Simulation summary

- CsHgPb (space group I-4): r2SCAN meta-GGA net magnetic moment μ 0.00 μB per atom
- Fe7InN2 (space group Fm-3m, cubic): r2SCAN meta-GGA maximum local magnetic moment 3.21 μ_B, μ_0M 1.80 T, absolute spin polarisation at the Fermi level 79 %
- Cs2Fe2AuO3 (space group R32, rhombohedral): r2SCAN meta-GGA mass density 5.66 g cm⁻³, cohesive energy of the solid 4.15 eV/atom
- LaWN3 (space group R3c): r²SCAN+D4 mass density 9.42 g cm⁻³, energy relative to competing phases -128 meV atom⁻¹
- K5Na3O4 (space group I-42m, tetragonal): HSE06 hybrid DFT formation energy -1.00 eV/atom
- MnCl2F (space group C2/c, monoclinic): r²SCAN+U+rVV10 cell volume per atom 19.7 Å³ per atom
- TlSe-type thallium indium disulfide: r2SCAN meta-GGA net magnetic moment μ 0.00 μB per atom
- Th4Ni3Rh (space group P21/m, monoclinic): DFT (PBEsol) net magnetic moment μ 0.00 μB per atom
- NaFe2O3 (space group P21/m, monoclinic): r²SCAN+U net magnetic moment μ 0.17 μB per atom
- PtRuF8 (space group P-1, triclinic): r2SCAN meta-GGA formation energy -1.64 eV/atom
- Li2Pb2CuB4O10 (space group C2/c): HSE06 hybrid DFT computed band gap E_g 4.20 eV
- LaY2Ir7B2 (space group R-3m, rhombohedral): r2SCAN meta-GGA cell volume per atom 16.0 Å³ per atom
- TiH3 (titanium trihydride) (space group Pnnm, orthorhombic): r2SCAN meta-GGA formation energy -0.24 eV/atom
- TiTa8Te (space group P4/nmm), compare: mixture: LDA against the same mixture ΔE_LDA vs. competing-phase mixture 4 meV atom⁻¹
- cubic perovskite sodium magnesium fluoride: HSE06 hybrid DFT computed band gap E_g 8.27 eV
- YOI (space group P4/nmm): HSE06 hybrid DFT computed band gap E_g 4.45 eV